DFT results

At the PBEsol level, Au1 Cu2 La3 Pt6 (C2/m, No. 12) shows a D_calc of 14.55 g/cm^3, an average distance from each atom to its closest neighbor of 2.898 angstrom, a unit cell dimension a of 10.11 angstrom, a b-axis lattice constant of 5.970 angstrom, a unit-cell edge length c of 7.233 angstrom and a cell angle beta (conventional cell) of 91.60 degrees.
According to r2SCAN, Li1 Rb1 S2 Zn1 (I-4m2, No. 119) has a D_calc of 3.416 g/cm^3, an average distance from each atom to its closest neighbor of 2.612 angstrom, a unit cell dimension a of 3.985 angstrom, a unit-cell edge length c of 13.59 angstrom and an average distance from the S site to its 4 nearest neighbors of 2.391 angstrom.
At the r2SCAN level, Li2AgPS4 (I-42m) shows a D_calc of 2.932 g/cm^3, an average distance from each atom to its closest neighbor of 2.210 angstrom, a unit cell dimension a of 5.592 angstrom, a unit-cell edge length c of 10.18 angstrom and an average distance from the P site to its 4 nearest neighbors of 2.055 angstrom.
At the r2SCAN level, As4 Ga3 In1 (Pm, No. 6) shows a D_calc of 5.366 g/cm^3, an average distance from each atom to its closest neighbor of 2.472 angstrom, a unit cell dimension a of 6.713 angstrom, a b-axis lattice constant of 4.069 angstrom, a unit-cell edge length c of 7.064 angstrom and a cell angle beta (conventional cell) of 90.00 degrees.